First-principles data

Si:P (30 nm, 1×10²¹ cm⁻³) on Si:B (1×10¹⁸ cm⁻³) annealed 0.0086 s at 1250 °C with interstitial ratio C_I/C_I* = 0.48 was studied in r2SCAN solubility by mass action in a pair-diffusion simulation, where its active dopant concentration at zero depth equals 31.6 10¹⁹ cm⁻³.
Within VASP (LDA), 60 nm of Ge with 2×10¹⁹ cm⁻³ P on 1×10¹⁶ cm⁻³ Ga, after 70 s at 633 °C is found to have an active dopant concentration at zero depth of 1.91 10¹⁹ cm⁻³.
Within r2SCAN solubilities by mass action, with pair-diffusion equations, 30 nm of Ge with 3.1×10²⁰ cm⁻³ Ga on 3×10¹⁷ cm⁻³ As, after 0.19 s at 750 °C is found to have an active dopant concentration at zero depth of 30.9 10¹⁹ cm⁻³.
Within r2SCAN solubility by mass action in a pair-diffusion simulation, annealed Si (top layer: 30 nm, As 1×10²¹/cm³, substrate: B 1×10¹⁷/cm³, anneal: 1250 °C, 0.0045 s, interstitials ×2) is found to have an active dopant concentration at zero depth of 21.3 10¹⁹ cm⁻³.